Calculated properties

We ran r2SCAN on NiHf5Sb3 (#193) and found that its formation energy is -0.6 eV per atom.
When Sr3EuCl8 (I4/mmm) is calculated with r2SCAN+rVV10, the magnetisation is 0.24 T.